| Compound | Symmetry | System | Functional | Result |
|---|---|---|---|---|
| hexagonal AgLaSn | P6$_{3}$/mmc, no. 194 | using the MgLaSn cell parameters | PBEsol+SOC | density of states within about 0.2 eV of the Fermi energy 0.565 states/eV per atom |
| tetragonal NaCa$_{3}$Zn$_{2}$ | P4mm, no. 99 | - | PBEsol+U | density of states within about 0.2 eV of the Fermi energy 0.727 states/eV per atom |
| tetragonal TaPd$_{2}$ | I4/mmm, no. 139 | - | LDA | density of states within about 0.2 eV of the Fermi energy 0.530 states/eV per atom; average Fermi velocity 3.974 10⁵ m/s |
| tetragonal Sc$_{2}$RuPt | P4/mmm, no. 123 | - | vdW-DF-cx | density of states within about 0.2 eV of the Fermi energy 0.258 states/eV per atom |
| tetragonal Nb$_{5}$Cu | P4/mmm, no. 123 | - | HSE06 | density of states within about 0.2 eV of the Fermi energy 0.834 states/eV per atom |
| Ta5Ru | C2/m | +3% uniaxial strain along [010] | r²SCAN+D3(BJ)+SOC | density of states within about 0.2 eV of the Fermi energy 0.651 states/eV per atom; elastic strain energy 10.09 meV atom⁻¹; axial stress under uniaxial loading (tensile positive) 6.487 GPa |
| tetragonal ZrTi$_{2}$Ru$_{3}$ | P4/mmm, no. 123 | - | optB88-vdW | density of states within about 0.2 eV of the Fermi energy 0.302 states/eV per atom |
| tetragonal FeCu$_{2}$Ga$_{4}$ | I4/mmm, no. 139 | under biaxial strain of -3% in the (100) plane | SG4 | density of states within about 0.2 eV of the Fermi energy 0.488 states/eV per atom; elastic strain energy 21.74 meV atom⁻¹; average in-plane stress (tensile positive) -8.772 GPa |
| orthorhombic Zn$_{4}$Si | Cmmm, no. 65 | - | r²SCAN+SOC | density of states within about 0.2 eV of the Fermi energy 0.278 states/eV per atom |
| tetragonal Y$_{2}$SiTe | I4$_{1}$/amd, no. 141 | - | WC | density of states within about 0.2 eV of the Fermi energy 0.196 states/eV per atom |
| SnSiP2 | I-42d | - | r²SCAN | density of states within about 0.2 eV of the Fermi energy 0.118 states/eV per atom |
| ScVB4 | Immm | - | LDA | density of states within about 0.2 eV of the Fermi energy 0.188 states/eV per atom |